When CoF2 (P42/mnm) is measured, the formation enthalpy is -2.2839 eV/atom (298 K). Calculations on rutile-type cobalt(II) fluoride with BLYP yield a formation energy of -1.9 eV/atom.

Experimentally, BiRbGeS4 (monoclinic) has a band gap of 2.23 eV. Calculations on BiRbGeS$_{4}$ in P2$_{1}$/c, No. 14 with PBE0 yield a calculated band gap of 3.6 eV.